First-principles data

When monoclinic F₇MoTl₃ in Cm is calculated with r2SCAN+U shifted to the HSE06 gap, the long-wavelength refractive index is 1.85, the electronic part of the relative permittivity (εel) is 3.43, the index of refraction n for 589 nm light is 1.90, the double refraction at long wavelengths is 0.040, the birefringence (λ = 589 nm) is 0.049 and the Abbe number is 22.

When orthorhombic CuIrS₄Si in Imma is calculated with r2SCAN shifted to the HSE06 gap, the long-wavelength refractive index is 3.04, the electronic part of the relative permittivity (εel) is 9.27, the index of refraction n for 589 nm light is 3.45, the double refraction at long wavelengths is 0.087, the birefringence (λ = 589 nm) is 0.048 and the threshold energy for direct absorption of 1 per micrometer is 2.18 eV.

When cubic strontium titanate in Pm3̄m is calculated with r2SCAN shifted to the HSE06 gap, the long-wavelength refractive index is 2.23, the electronic part of the relative permittivity (εel) is 4.96, the index of refraction n for 589 nm light is 2.32, the Abbe number is 18, the threshold energy for direct absorption of 1 per micrometer is 3.72 eV and the calculated onset–gap separation (E_onset − E_gap) is 0.39 eV. In experiments on it, the refractive index is 2.41 (visible light) and the electronic permittivity is 6.2 (from n squared).

We ran r2SCAN+rVV10 shifted to the HSE06 gap on trigonal Cs₂H₁₂N₆Sn in P3̄ and found that its long-wavelength refractive index is 1.74, its electronic part of the relative permittivity (εel) is 3.04, its index of refraction n for 589 nm light is 1.77, its double refraction at long wavelengths is 0.040, its birefringence (λ = 589 nm) is 0.049 and its Abbe number is 37.

We ran r2SCAN shifted to the HSE06 gap with spin–orbit coupling on orthorhombic bismuth vanadate in Cmcm and found that its long-wavelength refractive index is 2.22, its electronic part of the relative permittivity (εel) is 4.91, its index of refraction n for 589 nm light is 2.33, its double refraction at long wavelengths is 0.090, its birefringence (λ = 589 nm) is 0.096 and its Abbe number is 14. In experiments on BiVO4 (phase not stated), the refractive index is 2.45 (at 670 nm, mean index).

When tetragonal HfO₆ScTa in P4₂nm is calculated with r2SCAN shifted to the HSE06 gap, the long-wavelength refractive index is 2.07, the electronic part of the relative permittivity (εel) is 4.29, the index of refraction n for 589 nm light is 2.12, the double refraction at long wavelengths is 0.102, the birefringence (λ = 589 nm) is 0.107 and the Abbe number is 35.

When rhombohedral O₄PuSc in R3̄m is calculated with r2SCAN shifted to the HSE06 gap, the long-wavelength refractive index is 2.38, the electronic part of the relative permittivity (εel) is 5.68, the index of refraction n for 589 nm light is 2.51, the double refraction at long wavelengths is 0.252, the birefringence (λ = 589 nm) is 0.270 and the Abbe number is 13.

When alpha-lead orthovanadate is calculated with r2SCAN shifted to the HSE06 gap, the long-wavelength refractive index is 2.24, the electronic part of the relative permittivity (εel) is 5.03, the index of refraction n for 589 nm light is 2.33, the double refraction at long wavelengths is 0.125, the birefringence (λ = 589 nm) is 0.146 and the Abbe number is 21.

When RbNiThS3 in Cmcm is calculated with r2SCAN+rVV10 shifted to the HSE06 gap, the long-wavelength refractive index is 2.28, the electronic part of the relative permittivity (εel) is 5.18, the index of refraction n for 589 nm light is 2.42, the double refraction at long wavelengths is 0.264, the birefringence (λ = 589 nm) is 0.316 and the threshold energy for direct absorption of 1 per micrometer is 2.39 eV.

When BaMn2F6 in P-31m is calculated with r2SCAN+U shifted to the HSE06 gap, the long-wavelength refractive index is 1.46, the electronic part of the relative permittivity (εel) is 2.14, the index of refraction n for 589 nm light is 1.47, the double refraction at long wavelengths is 0.005, the birefringence (λ = 589 nm) is 0.005 and the Abbe number is 76.

When orthorhombic gallium borate in Pnma is calculated with r2SCAN shifted to the HSE06 gap, the long-wavelength refractive index is 1.78, the electronic part of the relative permittivity (εel) is 3.17, the index of refraction n for 589 nm light is 1.80, the double refraction at long wavelengths is 0.031, the birefringence (λ = 589 nm) is 0.033 and the Abbe number is 68.

We ran r2SCAN+U shifted to the HSE06 gap on monoclinic Cs₂F₆LiV in C2/m and found that its long-wavelength refractive index is 1.50, its electronic part of the relative permittivity (εel) is 2.25, its index of refraction n for 589 nm light is 1.51, its double refraction at long wavelengths is 0.017, its birefringence (λ = 589 nm) is 0.018 and its Abbe number is 82.

When monoclinic BaPdPuS₃ in P2₁/m is calculated with r2SCAN shifted to the HSE06 gap, the long-wavelength refractive index is 3.33, the electronic part of the relative permittivity (εel) is 11.1, the index of refraction n for 589 nm light is 2.20, the double refraction at long wavelengths is 1.080, the birefringence (λ = 589 nm) is 1.002 and the threshold energy for direct absorption of 1 per micrometer is 0.96 eV.

We ran r2SCAN+rVV10 shifted to the HSE06 gap on C7H9N3O4 in P-1 and found that its long-wavelength refractive index is 1.87, its electronic part of the relative permittivity (εel) is 3.49, its index of refraction n for 589 nm light is 2.01, its double refraction at long wavelengths is 0.678, its birefringence (λ = 589 nm) is 0.945 and its threshold energy for direct absorption of 1 per micrometer is 3.02 eV.

We ran r2SCAN+rVV10 shifted to the HSE06 gap on monoclinic C₁₈H₁₁F in P2₁ and found that its long-wavelength refractive index is 2.13, its electronic part of the relative permittivity (εel) is 4.52, its index of refraction n for 589 nm light is 2.54, its double refraction at long wavelengths is 1.103, its birefringence (λ = 589 nm) is 1.744 and its threshold energy for direct absorption of 1 per micrometer is 2.34 eV.

When trigonal FeO₆PuTl in P3̄1c is calculated with r2SCAN shifted to the HSE06 gap, the long-wavelength refractive index is 2.53, the electronic part of the relative permittivity (εel) is 6.41, the index of refraction n for 589 nm light is 2.98, the double refraction at long wavelengths is 0.348, the birefringence (λ = 589 nm) is 0.752 and the threshold energy for direct absorption of 1 per micrometer is 2.22 eV.

We ran r2SCAN+rVV10 shifted to the HSE06 gap on monoclinic AcK₃Te₆U₂ in C2/m and found that its long-wavelength refractive index is 2.48, its electronic part of the relative permittivity (εel) is 6.16, its index of refraction n for 589 nm light is 2.30, its double refraction at long wavelengths is 0.258, its birefringence (λ = 589 nm) is 0.023 and its threshold energy for direct absorption of 1 per micrometer is 1.29 eV.

We ran r2SCAN+rVV10 shifted to the HSE06 gap on LaMgAuTe3 in P21/m and found that its long-wavelength refractive index is 3.43, its electronic part of the relative permittivity (εel) is 11.8, its index of refraction n for 589 nm light is 3.98, its double refraction at long wavelengths is 0.399, its birefringence (λ = 589 nm) is 0.291 and its threshold energy for direct absorption of 1 per micrometer is 0.55 eV.

We ran r2SCAN shifted to the HSE06 gap on CsK(NO3)2 in C2/c and found that its long-wavelength refractive index is 1.52, its electronic part of the relative permittivity (εel) is 2.30, its index of refraction n for 589 nm light is 1.53, its double refraction at long wavelengths is 0.213, its birefringence (λ = 589 nm) is 0.228 and its Abbe number is 45.

We ran r2SCAN+U shifted to the HSE06 gap on triclinic O₅SiVZn in P1̄ and found that its long-wavelength refractive index is 2.03, its electronic part of the relative permittivity (εel) is 4.13, its index of refraction n for 589 nm light is 2.12, its double refraction at long wavelengths is 0.267, its birefringence (λ = 589 nm) is 0.345 and its Abbe number is 13.

We ran r2SCAN+rVV10 shifted to the HSE06 gap on orthorhombic Br₂Cl₂Os in Cmmm and found that its long-wavelength refractive index is 2.42, its electronic part of the relative permittivity (εel) is 5.85, its index of refraction n for 589 nm light is 2.79, its double refraction at long wavelengths is 0.238, its birefringence (λ = 589 nm) is 0.361 and its threshold energy for direct absorption of 1 per micrometer is 2.01 eV.

We ran r2SCAN+U shifted to the HSE06 gap on orthorhombic F₇Rb₂W in Pmn2₁ and found that its long-wavelength refractive index is 1.51, its electronic part of the relative permittivity (εel) is 2.27, its index of refraction n for 589 nm light is 1.53, its double refraction at long wavelengths is 0.023, its birefringence (λ = 589 nm) is 0.016 and its threshold energy for direct absorption of 1 per micrometer is 5.83 eV.

We ran r2SCAN+rVV10 shifted to the HSE06 gap on C10H12CuN8O in P-1 and found that its long-wavelength refractive index is 1.78, its electronic part of the relative permittivity (εel) is 3.17, its index of refraction n for 589 nm light is 1.83, its double refraction at long wavelengths is 0.393, its birefringence (λ = 589 nm) is 0.429 and its Abbe number is 22.

We ran r2SCAN+rVV10 shifted to the HSE06 gap on monoclinic GeS₃Sn in P2₁/c and found that its long-wavelength refractive index is 2.70, its electronic part of the relative permittivity (εel) is 7.28, its index of refraction n for 589 nm light is 2.96, its double refraction at long wavelengths is 0.090, its birefringence (λ = 589 nm) is 0.184 and its threshold energy for direct absorption of 1 per micrometer is 2.45 eV.

We ran r2SCAN+rVV10 shifted to the HSE06 gap on NaNpI4 in C2/m and found that its long-wavelength refractive index is 2.02, its electronic part of the relative permittivity (εel) is 4.08, its index of refraction n for 589 nm light is 2.13, its double refraction at long wavelengths is 0.109, its birefringence (λ = 589 nm) is 0.214 and its threshold energy for direct absorption of 1 per micrometer is 2.69 eV.

When rhombohedral AgF₆NaTl₂ in R3 is calculated with r2SCAN shifted to the HSE06 gap, the long-wavelength refractive index is 1.68, the electronic part of the relative permittivity (εel) is 2.82, the index of refraction n for 589 nm light is 1.72, the double refraction at long wavelengths is 0.017, the birefringence (λ = 589 nm) is 0.022 and the Abbe number is 24.

We ran r2SCAN shifted to the HSE06 gap on monoclinic GeO₅PbZr in C2/c and found that its long-wavelength refractive index is 2.04, its electronic part of the relative permittivity (εel) is 4.17, its index of refraction n for 589 nm light is 2.09, its double refraction at long wavelengths is 0.043, its birefringence (λ = 589 nm) is 0.044 and its Abbe number is 29.

We ran r2SCAN+U shifted to the HSE06 gap on monoclinic CoMoO₆Sr₂ in C2/m and found that its long-wavelength refractive index is 2.31, its electronic part of the relative permittivity (εel) is 5.35, its index of refraction n for 589 nm light is 2.48, its double refraction at long wavelengths is 0.016, its birefringence (λ = 589 nm) is 0.023 and its threshold energy for direct absorption of 1 per micrometer is 2.81 eV.

When WMoTe4 in P-6m2 is calculated with r2SCAN shifted to the HSE06 gap with spin–orbit coupling, the long-wavelength refractive index is 3.85, the electronic part of the relative permittivity (εel) is 14.8, the index of refraction n for 589 nm light is 4.54, the double refraction at long wavelengths is 0.796, the birefringence (λ = 589 nm) is 0.920 and the threshold energy for direct absorption of 1 per micrometer is 1.18 eV.

When monoclinic ClO₂RbSe in P2₁/m is calculated with r2SCAN shifted to the HSE06 gap, the long-wavelength refractive index is 1.85, the electronic part of the relative permittivity (εel) is 3.42, the index of refraction n for 589 nm light is 1.98, the double refraction at long wavelengths is 0.489, the birefringence (λ = 589 nm) is 0.725 and the threshold energy for direct absorption of 1 per micrometer is 3.10 eV.

We ran r2SCAN shifted to the HSE06 gap on ErPS in Pnma and found that its long-wavelength refractive index is 3.31, its electronic part of the relative permittivity (εel) is 11.0, its index of refraction n for 589 nm light is 3.74, its double refraction at long wavelengths is 0.488, its birefringence (λ = 589 nm) is 0.860 and its threshold energy for direct absorption of 1 per micrometer is 0.70 eV.

When trigonal AgO₈V₃ in P3̄m1 is calculated with r2SCAN shifted to the HSE06 gap, the long-wavelength refractive index is 2.48, the electronic part of the relative permittivity (εel) is 6.13, the index of refraction n for 589 nm light is 3.03, the double refraction at long wavelengths is 0.200, the birefringence (λ = 589 nm) is 0.495 and the threshold energy for direct absorption of 1 per micrometer is 2.08 eV.